First-principles data

At the DFT-r2SCAN level, LiBa3Re2O9 in P-3m1 shows a plasma frequency of 1.59 eV, a rms Fermi velocity of 3.27 ×10⁵ m/s, a resistivity times mean free path of 64.1 ×10⁻¹⁶ Ω m², a lowest plasma frequency of 0.66 eV, a highest plasma frequency of 1.89 eV and a resistivity times mean free path along best axis of 45.3 ×10⁻¹⁶ Ω m².